Simulation summary

SnPbCl<sub>4</sub> (R-3m, #166) / LDA / reciprocal of the direction-averaged inverse hole effective mass: 1.544 m_e